With DD-PBE0 on HSE06 geometries, we obtain for a beryllium-for-aluminum substitution (BeAl) in corundum (Al2O3) (charge 0, spin 1/2, about C1 symmetry, nucleus: O with 3 Al at 1.87 to 2.00 Å, with the most spin) an isotropic hyperfine parameter a for ¹⁷O of -58.5 MHz, a ¹⁷O dipolar hyperfine coupling T (A∥ = a_iso + 2T) of -126 MHz, an eQV_zz/h at the ¹⁷O nucleus of -13.6 MHz and an atomic spin population (Voronoi partitioning) of 0.816 electrons.

With r2SCAN with semicore states, we obtain for a Zn atom (bonded to 5 O at 1.96 to 2.15 Å) in amorphous InZnO_x (In/Zn = 1/1) (defect-free, quenched sample 5) (remark: such values missed their lab check; a learned potential made the glass) a C_Q (e²qQ/h) of ⁶⁷Zn of 15.0 MHz.

With LAK on r2SCAN geometries, we obtain for an O atom (bonded to 2 Ga and 2 Zn at 1.88 to 2.26 Å) in amorphous GaZnO_x (Ga/Zn = 1/1) (defect-free, quenched sample 5) (remark: such values missed their lab check; a learned potential made the glass) a ¹⁷O quadrupole coupling C_Q (eQV_zz/h) of 3.91 MHz.

Calculations on CH3CHOH/Rh(111) with 1.9 acac nm⁻² preadsorbed (1.57 nm² cell, acac: acetylacetonate) with rev-vdW-DF2 (remark: this method missed its lab check on clean surfaces; the clean surface's cell may differ in width) yield a shift in adsorption energy vs. the clean surface (positive if weaker) of 0.10 eV.